At the a learned potential (on structures that it relaxed and DFT didn't) level, Zn₆Ga₁₀Ge₉N₂₆ (space group P3, no. 143) (ion: Cu, by: interstitial, directions: 1) shows a MLIP migration barrier of interstitial Cu along the lowest-energy path of 5.12 eV.
At the r2SCAN+rVV10 level, GaGeO₂(AsO₄) (space group C2, no. 5) shows an electron DOS mass of 0.45 m0, a m*_DOS,h of 16.79 m0, a closest approach in energy of the next band to the lowest conduction band in the vicinity of the CBM of 1.85 eV, an effective electron mass m_n* in the direction of lowest mass of 0.39 m0, an electron effective mass in the heaviest direction of 0.53 m0 and an abs(E_c↑ − E_c↓) of 0.00 eV.
According to r2SCAN meta-GGA, a Ta₃Ga₂B₄(001) slab (space group Immm, no. 71) (remark: on (001), next to Ga) has a r²SCAN barrier height ΔE‡ for dissociating adsorbed H₂O of 0.42 eV, a transition-state energy E_TS for dissociative adsorption of H₂O (r²SCAN) of -0.09 eV and an E_FS(H₂O dissociation, adjacent fragments, r²SCAN) of -1.24 eV.
According to r2SCAN+rVV10, YGa₆Sb₃Se₆ (space group P6₃mc, no. 186) has an elastic shear modulus of 25 GPa and a Young's modulus of elasticity of 62 GPa.
At the r2SCAN meta-GGA level, Sr₃Zr₄N₇ (space group P2₁/m, no. 11) shows a magnetic moment per atom of 0.00 μB/atom.
At the r2SCAN meta-GGA level, a TiTa₃Si₂(112) slab (space group Cmmm, no. 65) shows a work function φ of 4.11 eV.
At the r2SCAN meta-GGA level, Ta₂Te₂O₁₁ (space group P2₁/c, no. 14) shows a bulk modulus B of 122 GPa.
At the HSE06 hybrid DFT level, NaBaZrSbO₆ (space group R3̄, no. 148) shows a calculated min. direct gap of 5.26 eV.
According to r2SCAN with independent particles and HSE06's gap, where absorption reaches 1 per μm, ScVO₃ (space group Pnma, no. 62) (gap: HSE06, wavelength: 589, thickness: 500) (remark: by direct transitions alone, 0.04 eV above the indirect gap) has a photon energy at which the absorption coefficient reaches 1 μm⁻¹ of 2.73 eV.
According to r2SCANh, CaZnMoO₅ (space group C2/m, no. 12) has a calculated min. direct gap of 3.94 eV, a calculated E_g^SOC of 3.85 eV, a ρ of 3.48 g/cm³ and a ΔE vs. competing phases of 143 meV per atom.
According to r2SCAN meta-GGA, Zn7Ge(SH)12F4 (space group C2) has a heat of formation of -0.76 eV/atom.
At the r2SCAN+rVV10 level, LiThSnP3 (space group P-3m1) shows a ρ of 5.09 g/cm³, a ΔE vs. competing phases of 149 meV per atom and an atomization energy per atom of 4.39 eV/atom.